HSE06 hybrid DFT gives Sc4Sb3Se (Pm-3m) a wavenumber of the lowest-lying optical phonon at the Brillouin zone centre (negative if imaginary) of 69.03 cm-1.
PBE0 gives ZnHg3PbTe5 (R3m) (in the CdHg3ZnTe5 lattice) a calculated band gap Eg of 1.28 eV.